Simulation summary

Task: estimate the r²SCAN with semicore states result for an O atom (bonded to 3 Ga at 1.86 to 2.05 Å) in amorphous In-Ga-Zn-O (In:Ga:Zn = 1:3:2) (pristine, quenched model 5) (remark: such values missed their lab check; a learned potential made the glass; the sign means little, as η is near 1).
Answer: nuclear quadrupole coupling constant C_Q of ¹⁷O 4.58 MHz

Task: estimate the HSE06 on r²SCAN geometries result for an O atom (bonded to 1 In, 1 Ga and 1 Zn; to 2 In, 1 Ga and 1 Zn without the defect; 2.39 Å from the defect) at an O vacancy (charge +2; the missing O was bonded to 1 In, 1 Ga and 2 Zn; nearest metals Zn at 2.0 Å, Ga at 2.1 Å, Zn at 2.1 Å, In at 2.9 Å and Zn at 3.1 Å) in amorphous InGaZnO4 with a low mass density of 4.75 g cm⁻³ (remark: such values missed their lab check; a learned potential made the glass).
Answer: nuclear quadrupole coupling constant C_Q of ¹⁷O 5.66 MHz

Q: What does HSE06 on r²SCAN geometries give for an O atom (neighbours Ga at 1.93 Å (which has 4 O), In at 2.02 Å (5 O), In at 2.09 Å (5 O); 2.4 Å from the defect) at an O vacancy holding two H (charge 0; as two H on metals; the missing O was bonded to 2 In, 1 Ga and 1 Zn; nearest metals Ga at 2.2 Å, Zn at 2.2 Å, In at 2.2 Å, In at 2.3 Å and In at 3.6 Å) in amorphous In-Ga-Zn-O (In:Ga:Zn = 10:1:1) (remark: such values missed their lab check; a learned potential made the glass)?
A: The nuclear quadrupole coupling constant C_Q of ¹⁷O is 6.52 MHz and the quadrupole asymmetry parameter η is 0.28.

Q: What does HSE06 on r²SCAN geometries give for an O atom (bonded to 2 In, 1 Ga and 1 Zn; 3.27 Å from the defect) at an O vacancy (charge 0; the missing O was bonded to 2 In, 1 Ga and 1 Zn; nearest metals Zn at 1.4 Å, In at 2.3 Å, In at 2.4 Å, Ga at 2.4 Å and Zn at 3.5 Å) in amorphous In-Ga-Zn oxide (In:Ga:Zn = 2:1:1) (remark: such values missed their lab check; a learned potential made the glass; it may ionize in a larger cell)?
A: The nuclear quadrupole coupling constant C_Q of ¹⁷O is 4.46 MHz.

Q: What does HSE06 on r²SCAN geometries give for an O atom (bonded to 1 In and 2 Ga at 1.86 to 2.15 Å) in amorphous In-Ga mixed oxide with a molar In-to-Ga ratio of 1:1 (pristine, quenched model 4) (remark: such values missed their lab check; a learned potential made the glass)?
A: The nuclear quadrupole coupling constant C_Q of ¹⁷O is 4.39 MHz.

Task: estimate the HSE06 on r²SCAN geometries result for an O atom (bonded to 1 In and 2 Ga at 1.82 to 2.25 Å) in amorphous In-Ga-Zn-O (In:Ga:Zn = 1:1:4) (pristine, quenched model 2) (remark: such values missed their lab check; a learned potential made the glass).
Answer: nuclear quadrupole coupling constant C_Q of ¹⁷O 5.56 MHz

Q: What does r²SCAN with semicore states give for an O atom (bonded to 1 In and 3 Zn at 2.01 to 2.11 Å) in amorphous In-Ga-Zn oxide (In:Ga:Zn = 1:1:2) (defect-free, quenched sample 4) (remark: such values missed their lab check; a learned potential made the glass)?
A: The nuclear quadrupole coupling constant C_Q of ¹⁷O is -3.24 MHz.

Q: What does HSE06 on r²SCAN geometries give for an O atom (bonded to 3 Zn; 2.97 Å from the defect) at an O vacancy holding two H (charge +2; as one H on metal and a hydroxyl; the missing O was bonded to 2 Ga and 1 Zn; nearest metals Ga at 1.7 Å, Ga at 2.1 Å, Zn at 2.2 Å, Zn at 3.3 Å and Zn at 3.5 Å) in amorphous Ga-Zn mixed oxide with a molar Ga-to-Zn ratio of 1:1 (remark: such values missed their lab check; a learned potential made the glass)?
A: The nuclear quadrupole coupling constant C_Q of ¹⁷O is 4.96 MHz.

Task: estimate the HSE06 on r²SCAN geometries result for an O atom (bonded to 3 In at 2.02 to 2.18 Å) in amorphous In-Zn oxide (In:Zn = 5:1) (defect-free, quenched sample 1) (remark: such values missed their lab check; a learned potential made the glass).
Answer: nuclear quadrupole coupling constant C_Q of ¹⁷O 4.93 MHz

Task: estimate the r²SCAN with semicore states result for an O atom (bonded to 2 In and 1 Ga at 1.81 to 2.17 Å) in amorphous In-Ga-Zn oxide (In:Ga:Zn = 3:1:1) (defect-free, quenched sample 4) (remark: such values missed their lab check; a learned potential made the glass; the sign means little, as η is near 1).
Answer: nuclear quadrupole coupling constant C_Q of ¹⁷O 3.90 MHz

Task: estimate the HSE06 on r²SCAN geometries result for an O atom (bonded to 1 In and 3 Zn; 3.25 Å from the defect) at interstitial H (charge -1; as a hydroxyl; nearest metals In at 2.3 Å, Zn at 2.4 Å, Zn at 2.5 Å, Zn at 2.5 Å and Zn at 2.6 Å) in amorphous In-Zn oxide (In:Zn = 1:5) (remark: such values missed their lab check; a learned potential made the glass; metals trap two of the electrons, and in HSE06 such forms are almost never as stable as charge +1).
Answer: nuclear quadrupole coupling constant C_Q of ¹⁷O 2.42 MHz

Q: What does LAK on r²SCAN geometries give for an O atom (bonded to 3 Ga; 3.40 Å from the defect) at interstitial H (charge +1; as a hydroxyl; nearest metals Ga at 2.3 Å, Ga at 2.4 Å, Ga at 2.5 Å, Ga at 2.7 Å and Ga at 3.1 Å) in amorphous Ga2O3 (a-Ga2O3) (remark: such values missed their lab check; a learned potential made the glass)?
A: The nuclear quadrupole coupling constant C_Q of ¹⁷O is 6.82 MHz.

Task: estimate the LAK on r²SCAN geometries result for an O atom (bonded to 1 In, 1 Ga and 1 Zn at 1.80 to 2.05 Å) in amorphous In-Ga-Zn-O (In:Ga:Zn = 3:1:2) (pristine, quenched model 5) (remark: such values missed their lab check; a learned potential made the glass).
Answer: nuclear quadrupole coupling constant C_Q of ¹⁷O 4.95 MHz

Q: What does LAK on r²SCAN geometries give for an O atom (bonded to 4 In; 2.94 Å from the defect) at an O vacancy holding two H (charge 0; as two H on metals; the missing O was bonded to 2 In and 1 Zn; nearest metals In at 2.1 Å, In at 2.1 Å, Zn at 2.2 Å, In at 3.2 Å and Zn at 3.2 Å) in amorphous In-Ga-Zn-O (In:Ga:Zn = 5:1:3) (remark: such values missed their lab check; a learned potential made the glass)?
A: The nuclear quadrupole coupling constant C_Q of ¹⁷O is -2.34 MHz.

Q: What does HSE06 on r²SCAN geometries give for an O atom (neighbours Ga at 1.86 Å (which has 4 O), Ga at 1.90 Å (4 O), In at 2.10 Å (5 O); 2.21 Å from the defect) at an O vacancy holding one H (charge +1; as H on metal; the missing O was bonded to 3 Ga; nearest metals Ga at 1.9 Å, Ga at 2.1 Å, Ga at 2.3 Å, In at 3.0 Å and Ga at 3.4 Å) in amorphous In-Ga oxide (In:Ga = 1:5) (remark: such values missed their lab check; a learned potential made the glass)?
A: The nuclear quadrupole coupling constant C_Q of ¹⁷O is 5.94 MHz and the quadrupole asymmetry parameter η is 0.73.

Q: What does r2SCAN give for an O atom (bonded to 4 In; 3.02 Å from the defect) at an O vacancy holding two H (charge +2; as one H on metal and a hydroxyl; the missing O was bonded to 4 In; nearest metals In at 2.1 Å, In at 2.2 Å, In at 2.3 Å, In at 2.7 Å and In at 3.6 Å) in amorphous In-Ga-Zn-O (In:Ga:Zn = 4:1:1) (remark: such values missed their lab check; a learned potential made the glass; includes a lasting rearrangement of the glass)?
A: The nuclear quadrupole coupling constant C_Q of ¹⁷O is 1.06 MHz and the quadrupole asymmetry parameter η is 0.80.